First-principles data

crystal & case & method & result \\
\hline
monoclinic SrC$_2$ & -2% axial strain in the [001] direction & GGA-PBE & electron effective mass m* 0.52 m_e \\
Ag & - & WC & near-Fermi-level density of states (DOS, window half-width ≈ 0.2 eV) 0.276 states/eV per atom; average v$_F$ 13.86 10⁵ m/s \\